Computed values

MS-PBEl gives the (100) facet of tetragonal magnesium sulfate (I4̄) (5.2 Å thin film) an electron affinity of 2.00 eV.